Computed values

- Cs2MoF6 (space group P-3m1): r2SCAN+U (remark: the magnetic order is undecided) magnetization M 0.22 Bohr magnetons per atom
- Mn$_{3}$Pd$_{7}$ (space group C2/m): r2SCAN magnetization M 0.00 Bohr magnetons per atom